Simulation summary

## hexagonal tricopper silicide(0001) (space group P6₃/mmc, No. 194), 10.2 Å slab
BEEF-vdW results
work function: 5.05 eV

## KZn4P3 (space group R-3m), As substituting for P (6-fold site), 1 in 12
r²SCAN results
lattice constant a: 4.026 Å
lattice constant c: 34.34 Å
mean distance from the doped site to its 6 nearest neighbours: 2.594 Å
change in volume per atom: 0.837 %

## triclinic SbSi₂Te₃Y₆ (space group P1̄, No. 2), neutral V_{Y} (next to 3 Si and 3 Te), 36-atom supercell, elemental reference states
r²SCAN results
formation energy: 4.45 eV

## Zr3CN2 (space group P-6m2), neutral Zr vacancy (site 3 of 4), 36-atom cell, from the pure elements
BEEF-vdW results
remark: doubtful: it includes the strain energy of another functional's geometry
formation energy: 7.65 eV